DFT results

With r2SCAN+U, we obtain for CoMn2O6Ti [R3] a dNN(Mn–O) of 1.90 Å, a dNN(Ti–O) of 1.90 Å and a dNN(Co–O) of 2.03 Å.

With r2SCAN+rVV10, we obtain for La2Rb3ScTe6 [C2/m] a dNN(Sc–Te) of 3.00 Å, a dNN(La–Te) of 3.22 Å and a dNN(Rb–Te) of 3.58 Å.

With r2SCAN, we obtain for Ag2Cu3 [P4/nmm] a shortest Cu–Cu distance of 2.46 Å, a dNN(Cu–Ag) of 2.69 Å and a shortest Ag–Ag distance of 2.86 Å.

With r2SCAN+rVV10, we obtain for I6Tl3Y [C2] a dNN(Y–I) of 3.03 Å and a dNN(Tl–I) of 3.38 Å.

With r2SCAN+U, we obtain for SrMgMn(PO4)2 [P-1] a dNN(P–O) of 1.51 Å, a dNN(Mg–O) of 2.01 Å, a dNN(Mn–O) of 2.05 Å and a dNN(Sr–O) of 2.47 Å.

Calculations on Ca2MgSn9 [P4/mmm] with r2SCAN yield a dNN(Mg–Sn) of 3.26 Å, a shortest Sn–Sn distance of 3.26 Å and a dNN(Ca–Sn) of 3.34 Å.

Calculations on Ba2InSr [P4mm] with r2SCAN yield a dNN(Sr–In) of 3.49 Å, a dNN(Ba–In) of 3.68 Å and a shortest Ba–Ba distance of 4.17 Å.

Calculations on Nb2Se4Zn [C2/m] with r2SCAN yield a dNN(Zn–Se) of 2.56 Å and a dNN(Nb–Se) of 2.58 Å.

Calculations on Cu3Y3Zn [C2/m] with r2SCAN yield a dNN(Cu–Zn) of 2.44 Å, a shortest Cu–Cu distance of 2.49 Å, a dNN(Y–Zn) of 2.93 Å and a dNN(Y–Cu) of 2.95 Å.

With r2SCAN, we obtain for Ga6Pt3Sr [P21/m] a dNN(Pt–Ga) of 2.45 Å and a dNN(Sr–Ga) of 3.18 Å.

With r2SCAN, we obtain for B4MoTi3 [Pm] a shortest B–B distance of 1.81 Å, a dNN(Mo–B) of 2.32 Å and a dNN(Ti–B) of 2.32 Å.

With r2SCAN+U, we obtain for Br6CeLa [P-6] a dNN(Ce–Br) of 3.08 Å and a dNN(La–Br) of 3.09 Å.

With r2SCAN+U, we obtain for Pb2V3O9 [Cc] a dNN(V–O) of 1.65 Å and a dNN(Pb–O) of 2.39 Å.

Calculations on AgAuMg [Cmcm] with r2SCAN yield a shortest Ag–Ag distance of 2.84 Å and a dNN(Mg–Au) of 2.84 Å.

With r2SCAN, we obtain for Fr2O6Pb3 [C2/m] a dNN(Pb–O) of 2.24 Å and a dNN(Fr–O) of 3.06 Å.

With r2SCAN, we obtain for Bi3O8Re [I213] a dNN(Re–O) of 1.73 Å and a dNN(Bi–O) of 2.14 Å.

Calculations on Ba2Na3NpSe6 [C2/m] with r2SCAN+rVV10 yield a dNN(Np–Se) of 2.74 Å, a dNN(Na–Se) of 2.96 Å and a dNN(Ba–Se) of 3.20 Å.

With r2SCAN+rVV10, we obtain for LiBiSnTe3 [P3m1] a dNN(Li–Te) of 3.03 Å, a dNN(Sn–Te) of 3.05 Å and a dNN(Bi–Te) of 3.13 Å.

With r2SCAN, we obtain for GaInN2Zr4 [P-6m2] a dNN(Zr–N) of 2.27 Å, a dNN(Zr–Ga) of 2.91 Å and a dNN(Zr–In) of 3.12 Å.

Calculations on C12H8Br2FeN4 [Pnnm] with r2SCAN+rVV10 yield a dNN(C–H) of 1.08 Å, a dNN(C–N) of 1.16 Å, a shortest C–C distance of 1.38 Å, a dNN(Fe–N) of 2.14 Å and a dNN(Fe–Br) of 2.62 Å.

Calculations on CLa6S5 [C2/m] with r2SCAN yield a dNN(La–C) of 2.73 Å and a dNN(La–S) of 2.93 Å.

Calculations on PdRh3Zr4 [Pm] with r2SCAN yield a dNN(Zr–Rh) of 2.61 Å and a dNN(Zr–Pd) of 2.72 Å.

Calculations on AgPd(SO4)2 [C2/m] with r2SCAN yield a dNN(S–O) of 1.45 Å, a dNN(Pd–O) of 2.06 Å and a dNN(Ag–O) of 2.39 Å.

Calculations on MgPd4Ga3 [R3] with r2SCAN yield a dNN(Pd–Ga) of 2.56 Å and a dNN(Mg–Pd) of 2.66 Å.